## Fr2AgSbBr6 (Fm-3m)
r2SCAN+rVV10 results
electron density of states mass: 0.71 m_e
effective density of conduction states at 300 K: 1.5e+19 per cm³
distance to the next conduction band: 2.14 eV
hole mass: 0.37 m_e
hole density of states mass: 1.0 m_e
effective density of valence states at 300 K: 2.7e+19 per cm³